{"compound": "ZrAgSn", "space_group": "#62", "method": "r2SCAN meta-GGA", "volume [Å³ per atom]": 21}
{"compound": "C12H4N2Se2", "space_group": "P-1", "method": "DFT-LDA", "remark": "doubtful", "hole mass (harmonic mean over directions) [m_e]": 3.120}
{"compound": "Ni4VSi3", "space_group": "#35", "method": "OFR2", "energy of formation [eV per atom]": -0.3}
{"compound": "Ti6Y2N", "space_group": "#164", "method": "r2SCAN+SOC", "volume [Å³ per atom]": 19}
{"compound": "GeI4 (germanium(IV) iodide)", "space_group": "#15", "method": "HSE06+D3", "calculated band gap [eV]": 3.0}
{"compound": "Ir5Ni", "space_group": "#6", "system": "under 4 GPa pressure", "method": "SG4", "calculated band gap [eV]": 0.0}
{"compound": "ZnWN2", "space_group": "P63mc", "system": "at 20 GPa", "method": "mBEEF", "remark": "doubtful: the gap is so narrow that the bands may be crossed or inverted", "calculated smallest direct gap [eV]": 1.587}
{"compound": "Mg3Sn2ZnO6", "space_group": "P4mm", "system": "at 3 GPa", "method": "r2SCAN meta-GGA", "calculated smallest direct gap [eV]": 2.063}
{"compound": "EuCuAs", "space_group": "I41md", "method": "DFT (PBEsol)", "density [g/cm³]": 8.002, "mean distance to the nearest neighbour [Å]": 2.628, "lattice constant a [Å]": 4.107, "lattice constant c [Å]": 14.29, "mean distance from the Eu site to its 12 nearest neighbours [Å]": 3.141}
{"compound": "Ga2AlB2As5", "space_group": "#8", "system": "+1% (010) biaxial strain, out-of-plane dimension fixed", "method": "r2SCAN meta-GGA", "mean distance to the nearest neighbour [Å]": 2.231, "shortest distance from B to its first shell of neighbours [Å]": 2.109, "longest distance from B to its first shell of neighbours [Å]": 2.228}
{"compound": "Pb2Ge2SSe3", "space_group": "#139", "system": "under 4 GPa pressure", "method": "r2SCAN meta-GGA", "reflectance at 589 nm [%]": 58.22, "refractive index at 589 nm": 5.408, "extinction coefficient at 589 nm": 3.273, "refractive index at 193 nm": 0.821, "extinction coefficient at 193 nm": 1.599}
{"compound": "Ni10HgAu", "space_group": "C2/m", "method": "DFT (PBEsol)", "volume [Å³ per atom]": 12}
{"compound": "Ti2NbMn3", "space_group": "#123", "system": "-2.25% uniaxial deformation along [001], cell otherwise fixed", "method": "r2SCAN meta-GGA", "remark": "doubtful: the k-mesh, or the interpolation on it, may be too coarse", "density of states within about 0.2 eV of the Fermi level [states/eV per atom]": 0.894}
{"compound": "Tl2CdPbS4", "space_group": "#132", "method": "r2SCAN meta-GGA", "calculated band gap [eV]": 0.0}
{"compound": "PbCd3SeTe3", "space_group": "Pmm2", "method": "DFT-LDA", "calculated smallest direct gap [eV]": 1.374}
{"compound": "Li3NbO4 (trilithium niobate)", "space_group": "#139", "method": "vdW-DF2", "shear modulus (Hill average) [GPa]": 79.13, "Young's modulus (Hill average) [GPa]": 184.8, "elastic constant C11 [GPa]": 285.4, "elastic constant C12 [GPa]": 90.33, "elastic constant C13 [GPa]": 49.75}